Computed values

InNiO3 [Pnma], (001) surface, 5.1 Å film by DFT (PBEsol) => valence band maximum below the vacuum level 5.8 eV